Computed values

1. S at the Σ11 (113)[1-10] symmetric tilt grain boundary in fcc Ag, most stable interstitial site, one solute atom per 0.70 nm²: DFT-r2SCAN (remark: this method missed its lab check) energy change on moving the solute from a substitutional site in bulk Ag to the segregation site 0.45 eV